According to r2SCAN+rVV10, Ra2CaI6 (P-62m) has a calculated least direct gap of 2.98 eV.

At the r2SCAN+U+rVV10 level, Rb2CoI4 (P21/m) shows a net moment of 0.00 μB per atom.

According to HSE06, LiHSO4 (P1) has a calculated band gap of 7.80 eV.

According to PBE, ZrSb (Fm-3m) has a density of 7.06 g/cm³, an energy above competing phases of 167 meV/atom, a cohesive energy of 5.00 eV/atom and a states at Fermi level of 0.70 per eV per atom.

According to r²SCAN, VRe (Pm-3m) has a density of 14.28 g/cm³, an energy above competing phases of -77 meV/atom, a cohesive energy of 6.55 eV/atom and a states at Fermi level of 0.43 per eV per atom.

At the r²SCAN level, SrCaCoH5 (Imm2) shows a volume of 11.8 Å³ per atom.

At the r²SCAN level, LaInGaH (P-6m2) shows a bulk modulus of 67 GPa.

At the r2SCAN+rVV10 level, GdOI (P4/nmm) shows a net moment of 0.00 μB per atom.

According to r²SCAN, Pd4Au5Sn3 (P4/mmm) (no spin) has a density of 13.95 g/cm³, a cohesive energy of 3.85 eV/atom and a states at Fermi level of 0.37 per eV per atom.

According to r2SCAN+rVV10, Hf2OsCl2 (I4/mmm) (ISPIN = 1) has a volume of 19.1 Å³ per atom.

At the HSE06 level, Cu2MgI4 (I-42m) shows a calculated least direct gap of 3.41 eV.

At the r2SCAN+rVV10 level, GdGaI (P-3m1) shows an energy of formation of -1.20 eV per atom.

According to optB86b-vdW, LaCl2F (P63/mmc) has a volume of 23.8 Å³ per atom.

At the r2SCAN+rVV10 level, CaCdSi (Pnma) shows a calculated band gap of 0.00 eV.

At the r2SCAN+rVV10 level, ScMoI2Br4 (Pmma) shows an energy of formation of -1.19 eV per atom.

According to PBE0, HfO2 (P42/nmc) has an energy of formation of -3.60 eV per atom. Measurements on HfO2 (phase not stated) find a formation enthalpy of -1140 kJ/mol (298 K).

At the r²SCAN level, Zr5Rh2In4 (Pbam) shows a net moment of 0.00 μB per atom.

At the r²SCAN level, Ca2ScAl3 (P63/mmc) shows a largest atomic moment of 0.12 μB, a magnetisation of 0.04 T, a size of the spin polarisation at Fermi level of 38 % and a lead of parallel spins over the best other order of 6 meV per magnetic atom.

According to r²SCAN, LuCuSi (P63/mmc) has an energy of formation of -0.69 eV per atom.

According to PBE, TiNiSb (F-43m) has a bulk modulus of 126 GPa.

At the r²SCAN level, CuTa3S6 (Cm) shows a net moment of 0.00 μB per atom.

At the HSE06 level, Cs4BiCl (I41/amd) shows a calculated least direct gap of 0.78 eV.

At the r²SCAN level, NiAs-type AlP shows a density of 3.01 g/cm³, an energy above competing phases of 309 meV/atom, a cohesive energy of 3.93 eV/atom and a states at Fermi level of 0.10 per eV per atom. Experiment gives AlP (cubic, F-43m) a density of 2.4 g/cm³ (300 K). Experiment gives AlP (zincblende, F-43m) a cohesive energy of 198 kcal/mol.

At the r²SCAN level, Ni3Cd2In (P6/mmm) shows a volume of 16.9 Å³ per atom.